| Crystal | Space group | System | Method | Result |
|---|---|---|---|---|
| rhombohedral NpB2Ge | R-3m | - | MVS | theoretical band gap 0.00 eV |
| orthorhombic carbon disulphide (CS2) | Pnma | under an applied pressure of 1 GPa | r²SCAN+D3(BJ) | atomic volume 23.3 Å³ per atom |